DFT results

Formula & Symmetry & System & Method & Result \\
\hline
Sn$_4$CdTe$_5$ & I4/m & compare: mixture & BEEF-vdW & BEEF-vdW formation energy -0.290 eV/atom; formation energy uncertainty from the BEEF-vdW ensemble 0.051 eV/atom; uncertainty in the energy above the competing-phase mixture 10 meV atom⁻¹; proportion of ensemble members predicting it to be more stable than the competing-phase mixture 0.00 % \\
TaLiO$_2$ & P6$_3$/mmc & compare: mixture & BEEF-vdW & BEEF-vdW formation energy -2.363 eV/atom; formation energy uncertainty from the BEEF-vdW ensemble 0.240 eV/atom; uncertainty in the energy above the competing-phase mixture 49 meV atom⁻¹; proportion of ensemble members predicting it to be more stable than the competing-phase mixture 35 % \\
TaTi$_2$CN$_2$ & I4/mmm & compare: mixture & BEEF-vdW & BEEF-vdW formation energy -1.246 eV/atom; formation energy uncertainty from the BEEF-vdW ensemble 0.193 eV/atom; uncertainty in the energy above the competing-phase mixture 7 meV atom⁻¹; proportion of ensemble members predicting it to be more stable than the competing-phase mixture 0.00 % \\
Th$_2$Y$_7$C$_3$N$_3$F$_6$ & Cm & compare: mixture & BEEF-vdW & BEEF-vdW formation energy -2.226 eV/atom; formation energy uncertainty from the BEEF-vdW ensemble 0.212 eV/atom; uncertainty in the energy above the competing-phase mixture 10 meV atom⁻¹; proportion of ensemble members predicting it to be more stable than the competing-phase mixture 2 % \\
TaBaO$_3$ & Pm-3m & compare: mixture & BEEF-vdW & BEEF-vdW formation energy -2.896 eV/atom; formation energy uncertainty from the BEEF-vdW ensemble 0.313 eV/atom; uncertainty in the energy above the competing-phase mixture 48 meV atom⁻¹; proportion of ensemble members predicting it to be more stable than the competing-phase mixture 11 % \\
Hf3NiSb7 & Pnma & compare: mixture & BEEF-vdW & BEEF-vdW formation energy -0.321 eV/atom; formation energy uncertainty from the BEEF-vdW ensemble 0.211 eV/atom; uncertainty in the energy above the competing-phase mixture 64 meV atom⁻¹; proportion of ensemble members predicting it to be more stable than the competing-phase mixture 35 % \\
Zr$_4$N$_5$ & R-3m & compare: structure & BEEF-vdW & BEEF-vdW formation energy -1.459 eV/atom; formation energy uncertainty from the BEEF-vdW ensemble 0.241 eV/atom; ensemble standard deviation of the energy relative to the lower-energy structure reported in its trial 16 meV atom⁻¹; ensemble fraction with E < E(lower structure reported in the trial) 0.00 % \\
PtRu$_7$B$_{16}$ & Imm2 & compare: mixture & BEEF-vdW & BEEF-vdW formation energy -0.190 eV/atom; formation energy uncertainty from the BEEF-vdW ensemble 0.085 eV/atom; uncertainty in the energy above the competing-phase mixture 13 meV atom⁻¹; proportion of ensemble members predicting it to be more stable than the competing-phase mixture 0.00 % \\